With PBEsol, we obtain for Zr4Al2CN (space group P-3m1) (-1.5% uniaxial strain parallel to [11-20]) a volume of 16.4 Å³ per atom.
Calculations on TaNbP2 (space group P1) with PBE yield a volume of 16.0 Å³ per atom.
With PBE, we obtain for ruthenium palladium silicide (RuPdSi4) (space group R-3m) a volume of 16.0 Å³ per atom.
With PBE, we obtain for strontium hafnium lead oxide (Sr2HfPbO6) (space group Fm-3m) (under 5 GPa) a volume of 14.3 Å³ per atom.
Calculations on Cs2BiSbO4 (space group C2) (C2 order with 33% unlike pairs) with PBEsol yield a volume of 23.7 Å³ per atom.
Calculations on Hf2VCN2 (space group P3m1) with PET-OMAD-S (machine-learned potential) yield a volume of 10.6 Å³ per atom.
With PBE, we obtain for hafnium titanium zirconium sulfide (HfTiZr2S8) (space group C222) ((100) plane strained biaxially by +1.5%) a volume of 23.7 Å³ per atom.
Calculations on magnesium gallium aluminum oxide (Mg3GaAlO6) (space group R3m) (+1.5% uniaxial strain parallel to [0001]) with r2SCAN+rVV10 yield a volume of 10.8 Å³ per atom.